Er2O2Se (P-3m1) by r²SCAN (remark: doubtful: the cell isn't fully relaxed) => largest spin moment on one atom 2.925 μB
molybdenum disilicide (Pnma, no. 62), (001) surface plane, film thickness 4.2 Å by LDA (remark: doubtful: it includes the strain energy of another functional's geometry) => surface energy 3.0 J/m2
BaPd2GeAs (I4/mmm) by r²SCAN => lattice constant a 4.448 Å, lattice constant c 21.29 Å, density 7.846 g/cm³, mean distance to the nearest neighbour 2.744 Å, shortest distance between two atoms 2.549 Å
hexagonal GaTe (P63/mmc), Fe substituting for Te, 1 in 16 by HSE06+D3(BJ) (remark: doubtful: it includes the strain energy of another functional's geometry) => substitution energy 3.1 eV
Al4SeS3Cl4 (P3m1, no. 156) by rev-vdW-DF2 => formation energy -1.4 eV/atom
BaIrNiZn (R3m), (11-20) surface, 6.4 Å film by r2SCAN+rVV10 => calculated band gap 0.0 eV
PuPt2Si2 (Cmme, no. 67) by r²SCAN (remark: not the ground state) => density of states within about 0.4 eV of the Fermi level 0.864 states/eV per atom, spin polarisation near the Fermi level 45.81 %, largest spin moment on one atom 4.951 μB
YPt5As (P4/mmm, no. 123), neutral vacant yttrium site (Va_Y), 28-atom supercell by r2SCAN+D3(BJ)+SOC => density of states within about 0.4 eV of the Fermi level 0.377 states/eV per atom
SrAg6Sn2 (P4/mmm, no. 123), neutral vacant tin site (Va_Sn), 36-atom supercell by HSE06 => density of states within about 0.4 eV of the Fermi level 0.293 states/eV per atom
L12 VIr3, antimony at the vanadium position (Sb_V), sublattice concentration 1/8 by HSE06 (remark: doubtful: it includes the strain energy of another functional's geometry) => substitution energy 2.0 eV
HfZrCN (P3m1, no. 156) by PBEsol => formation energy -1.3 eV/atom
Cs2IrCl4Br2 (I4/mmm), (101) surface, 11.9 Å film by r²SCAN => surface energy 0.1 J/m2
L12 Ni3Fe (Pm-3m, no. 221), palladium at the iron position (Pd_Fe), sublattice concentration 1/8 by WC => density of states within about 0.4 eV of the Fermi level 0.903 states/eV per atom, spin polarisation near the Fermi level -56.77 %, net spin moment of the cell 35.37 μB, largest spin moment on one atom 2.906 μB
CaZn2P2 (P-3m1), neutral Zn vacancy, 30-atom cell, from the pure elements by LDA (remark: doubtful: it includes the strain energy of another functional's geometry) => formation energy 2.4 eV
HfCoSi (Pnma, no. 62), (010) surface plane, film thickness 7.6 Å by r²SCAN => surface energy 2.7 J/m2
RbZnI3 (C2/m, no. 12), (001) surface plane, film thickness 5.8 Å by EV93 => ionization potential 5.8 eV